Computed values

1. free-standing HfO2 slab (parent phase: antipolar orthorhombic Pbca, orientation: (100), cation layers: 6), planes indexed in a 10.0 Å × 5.2 Å × 5.0 Å cell, peroxide-type O adatom coverage of 1 per 26 Å² cell on each face: r2SCAN+rVV10 (remark: the same calculation in HSE06 missed its lab check; the k-mesh can miss a band edge) ionisation energy I from bulk Ev (mean of top and bottom faces) 7.94 eV
2. isolated slab with 8 metal-atom layers built from bulk P42/nmc ZrO2 in the (100) orientation, orientation given for a 3.6 × 3.6 × 5.2 Å bulk cell, top and bottom each with 1 × (O exchanged for 2 F) per 37 Å²: r2SCAN+rVV10 (remark: the same calculation in HSE06 missed its lab check; it may have no barrier to the lower form; only metastable; the k-mesh can miss a band edge) ionisation energy I from bulk Ev (mean of top and bottom faces) 8.29 eV
3. isolated slab with 8 metal-atom layers built from bulk P42/nmc Hf0.5Zr0.5O2 in the (101) orientation, hkl relative to a 3.6 Å × 3.6 Å × 5.2 Å cell, alternating Hf and Zr cation planes, each surface covered with 4 H2O per 45 Å² cell: one-shot HSE06 on r2SCAN+rVV10 orbitals and geometries (remark: not checked against measurements; sensitive to the arrangement of H; the k-mesh can miss a band edge) E_vac − E_VBM averaged over both surfaces 6.54 eV, average electron affinity (EA) of the top and bottom surfaces 0.99 eV, computed electronic band gap (counting any surface states) 5.55 eV